* bare Ru(0001), reaction [C6H6N]* + Ru(C6H6)(chd) → [C6H6N]Ru(C6H6)* + chd (Ru(C6H6)(chd) = (benzene)(1,3-cyclohexadiene)ruthenium) at a full inhibitor layer of aniline (bound by aniline → C6H6N* + ½ H2; 1.9 per nm²), 1.57 nm² cell: optB88-vdW//r²SCAN+rVV10 (remark: not checked against measurements; a spectator ligand has slipped on or left its metal) overall energy change of reaction from isolated reactants to isolated products -0.20 eV
* the reaction H2* → 2 H* on Mo(110) precovered with 1.7 (CH3)3CN per nm², 1.75 nm² cell: r²SCAN+rVV10//rev-vdW-DF2 (remark: not checked against measurements) ΔE_rxn (species adsorbed separately) -1.27 eV